Computed values

Q: What does HSE06 ΔSCF on r2SCAN+rVV10 geometries give for a Si atom (bonded to H and 3 N, and to O of the surface) of intact adsorbed SiH(NMe2)3 on clean monoclinic ZrO2(-111) surface (coverage 0.75 per nm²) (remark: its lab check passed, but had no case like this)?
A: The Si 2p3/2 binding energy (referenced to the vacuum level of the adsorbate-free surface, calibrated to one measured line) is 106.02 eV.

Q: What does hybrid DFT (HSE06) give for hafnium-site platinum (Pt_Hf) in ordered Hf0.5Zr0.5O2 (Pc) (polar orthorhombic phase, Hf and Zr in alternate (001) planes, charge -3, spin 1/2, about C1 symmetry, nucleus: Zr with 7 O at 2.07 to 2.32 Å, 3.9 Å from the atom with the most spin) (remark: hardly checked against measurements for such a metal; this charge is never the stable one; the isotropic part lacks core polarization)?
A: The anisotropic component (A∥ − A_iso)/2 of the ⁹¹Zr hyperfine tensor is -1.55 MHz.

Task: estimate the result of a mean-field microkinetic model on r2SCAN+rVV10//rev-vdW-DF2 (worse than guessing on published processes) for thermal ALD of RhAl on Al/Rh-terminated RhAl(110) from Rh(Me-amd)(CO)2, then AlH3(N(CH3)3) (doses: 10 Pa for 2 s then 100 Pa for 10 s, with 5 s purges, Me-amd: N,N'-dimethylacetamidinate) (remark: this model missed its lab check; growth from the precursor alone may be false; the precursor already loosens a ligand as it lands; the model has no sink for the precursor's carbon, so any that stays limits growth; unlimited, CVD-like growth from an endless supply of gas, off the film's composition, with solid Al2O3 favoured).
Answer: net growth per cycle of aluminum at a deposition temperature of 100 °C 0.036 atoms/nm² and net growth per cycle of rhodium at a deposition temperature of 100 °C 0.84 atoms/nm²

Task: estimate the rev-vdW-DF2 result for N2H4 on Cp-precovered Mo(321) (2.4 Cp/nm²) (1.67 nm² cell) (remark: the layer has a lower arrangement that the search missed).
Answer: adsorbate net charge from Bader charge analysis -0.05 e, ΔΦ (after minus before adsorption) -0.21 eV and upper end of the adsorbate's harmonic vibrational spectrum 3342 1/cm

Task: estimate the r2SCAN with semicore states result for a Ga atom (bonded to 4 O at 1.79 to 1.86 Å) in amorphous In-Ga-Zn oxide (In:Ga:Zn = 1:3:2) (defect-free, quenched sample 8) (remark: such values missed their lab check; a learned potential made the glass).
Answer: C_Q (e²qQ/h) of ⁷¹Ga -15.6 MHz

Q: What does rev-vdW-DF2 give for interstitial H in the subsurface of Si/Ti-terminated TiSi(210) (axes b < c < a, the most weakly bound atom of an adsorbed layer of 10.3 H atoms/nm² (10 per cell), with the others left on the surface, most stable site 2.15 to 4.3 Å deep)?
A: The H vibrational frequency (lowest of three modes, frozen lattice) is 753 1/cm, the H local vibrational mode (LVM) frequency, middle of three, host frozen is 933 1/cm and the highest of the three H normal-mode frequencies in a rigid host is 1075 1/cm.

Q: What does PBEsol ΔSCF on r2SCAN+rVV10 geometries give for a C atom (in C2CoNO3; bonded to O and Co, and to Ir of the surface) of reacted Co(CO)3(NO) (split into C2CoNO3 (on Ir) and CO (on Ir)) on Ir(111) (clean surface) (coverage 0.98 per nm²) (remark: not checked against measurements; other products may be lower)?
A: The C 1s BE shift (adsorbate-free surface WF added, ref. C bound to O and Co in Co(CO)3(NO) gas) is -2.54 eV.

Task: estimate the ωB97X-D3(BJ) result for the transition state of the gas-phase abstraction Rh(MeCp)(chd) + F → Rh(cyclo[CH2CHCHCHCHCH])(MeCp) + HF (doublet path; chd: 1,3-cyclohexadiene).
Answer: distance between the C and H atoms of the bond being broken 1.42 Å, C-H Mayer bond order (breaking bond) 0.44, forming F–H bond length 1.14 Å and MBO(F···H) for the bond being formed 0.48